When ordered InSe0.75S0.25 [Cm] (temperature: 600, bands: hse06, carriers: holes, doping: 19) is calculated with AMSET without the carriers' screening of phonons (r2SCAN's bands fitted to HSE06's, with spin-orbit coupling), the polar optical phonon scattering rate of holes in the pure crystal at 600 K is 124.2 per ps and the S (AMSET, p = 10¹⁹ cm⁻³, T = 600 K) is 336 μV/K.